{"formula": "CdInAsTe", "sg": "R3m", "xc": "the study of doping limits (r2SCAN, against HSE06's band edges)", "n-type doping limit below the CBM [eV]": -0.982}
{"formula": "monoclinic Hg2CsBr5", "sg": "P21/m, No. 11", "case": "nonmagnetic calculation", "xc": "r2SCAN+rVV10", "heat of formation [eV/atom]": -0.9}
{"formula": "orthorhombic CaYO4B", "sg": "Pnma, No. 62", "xc": "HSE", "calculated E_gap [eV]": 6.1}
{"formula": "tetragonal AlVZr", "sg": "I4/mmm, No. 139", "xc": "r²SCAN", "ρ_calc [g/cc]": 5.17, "cohesive energy [eV/atom]": 4.92, "Fermi-level density of states [per eV per atom]": 0.49}